According to r2SCAN+rVV10, monoclinic sodium antimony disulfide (C2/c) has an electron effective mass for density of states calculations of 1.49 m0, an electron effective mass in the lightest direction of 0.21 m0, a maximum directional electron effective mass of 4.06 m0, a vertical energy gap from the conduction band edge to the next band up of 0.14 eV, a hole density-of-states effective mass of 0.38 m0 and a mh* along the lightest direction of 0.23 m0.